Simulation summary

Calculations on Y$_{2}$ThS$_{4}$ in Cmmm, no. 65 with r2SCAN meta-GGA yield a net spin moment of 0.00 μB per atom.
Calculations on La$_{2}$MoO$_{5}$ in I4/m, no. 87 with DFT (PBE) yield a net spin moment of 0.00 μB per atom.
Calculations on Ra$_{2}$TiPoO$_{6}$ in I4mm, no. 107 with r²SCANh yield a net spin moment of 0.00 μB per atom.
Calculations on Pt8Pb in I4/mmm with DFT (PBE) yield a net spin moment of 0.00 μB per atom.